First-principles data

| Formula | Symmetry | Case | Method | Bulk modulus [GPa] |
|---|---|---|---|---|
| Th2NiSi2 | C2/m | - | r2SCAN meta-GGA | 112 |
| NiGe(BO3)2 | R-3 | - | r²SCAN+U | 193 |
| PrTl7 | Fm-3m | no spin | r2SCAN meta-GGA | 41 |
| A15 Nb₃Rh | - | - | r2SCAN meta-GGA | 214 |